DFT results

crystal; system; theory; net spin within the atom's Voronoi cell [electrons]
diamond cubic silicon; In–Fe complex (In_{Si}–Fe_{i}), charge 0, spin 3/2, about C2v symmetry, nucleus: Si with 4 Si at 2.34 to 2.41 Å and 1 Fe at 2.78 Å, 2.78 Å from the atom with the most spin, mean of 4 alike; PBEsol on HSE06 geometries; 0.002